First-principles data

HSE06+D3(BJ) run on As2S2Se (space group R3m) finished: formation energy from the elements = -0.1 eV per atom
SCAN+rVV10 run on AlPS2TeSe (space group P1) finished: formation energy from the elements = -0.5 eV per atom
DFT-LDA run on Pb2HgSnTe4 (space group P4mm) finished: formation energy from the elements = -0.2 eV per atom
optB88-vdW run on ordered In0.75Al0.25As0.5Sb0.5 (space group P3m1) (remark: doubtful: it includes the strain energy of another functional's geometry) finished: formation energy from the elements = -0.2 eV per atom
r2SCAN+D3(BJ)-ATM run on Cs3CuF6 (space group P-1) finished: formation energy from the elements = -2.6 eV per atom
DFT-LDA run on Mn2FeGe (space group F-43m) (remark: doubtful) finished: formation energy from the elements = -0.2 eV per atom
DFT-LDA run on Sn2Cd2ZnTe5 (space group R3m) (remark: doubtful: it includes the strain energy of another functional's geometry) finished: formation energy from the elements = -0.1 eV per atom
MACE-MPA-0 (machine-learned potential) run on LiCa2Mg3Au6 (space group Cmmm) finished: formation energy from the elements = -0.6 eV per atom
LAK run on Pt2Ni2AgIrAl6 (space group I4mm) (remark: doubtful: it includes the strain energy of another functional's geometry) finished: formation energy from the elements = -0.7 eV per atom
r2SCAN meta-GGA run on Ta4Nb2MoW5 (space group I4mm) finished: formation energy from the elements = -0.1 eV per atom
DFT-LDA run on AlB2N2P (space group I-4m2) finished: formation energy from the elements = -0.8 eV per atom
HSE06 hybrid DFT run on AuMgCu2 (space group P4/mmm) finished: formation energy from the elements = -0.2 eV per atom
HSE06 hybrid DFT run on MnAlTe (space group F-43m) (remark: not the ground state) finished: formation energy from the elements = 0.3 eV per atom
r2SCAN meta-GGA run on calcium nitride chloride (Ca2NCl) (space group R-3m) finished: formation energy from the elements = -1.8 eV per atom
GGA-PBEsol run on Rb2TiF4Cl2 (space group C2/m) finished: formation energy from the elements = -2.8 eV per atom
GGA-PBEsol run on Ag4Al (space group Immm) finished: formation energy from the elements = -0.1 eV per atom
PET-OMAD-S (machine-learned potential) run on NbTi2Mo3 (space group Amm2) finished: formation energy from the elements = -0.1 eV per atom
HSE06 hybrid DFT run on Ti2InB2 (space group Cmmm) finished: formation energy from the elements = -0.7 eV per atom
BEEF-vdW run on LaPtIn3 (space group I4mm) finished: formation energy from the elements = -0.6 eV per atom
DFT-LDA run on Sr2Ir3Au (space group R-3m) (remark: doubtful: it includes the strain energy of another functional's geometry) finished: formation energy from the elements = -0.3 eV per atom
DFT-LDA run on Y2PtCu (space group Fm-3m) finished: formation energy from the elements = -0.7 eV per atom
MACE-MPA-0+D3(BJ) (machine-learned potential) run on Sr2As2O2S3 (space group C2/m) finished: formation energy from the elements = -1.6 eV per atom
DFT-LDA run on SnSi3CGe3 (space group Amm2) (remark: doubtful: it includes the strain energy of another functional's geometry) finished: formation energy from the elements = 0.4 eV per atom
GGA-PBEsol run on PbMgBiH (space group P4/nmm) finished: formation energy from the elements = 0.1 eV per atom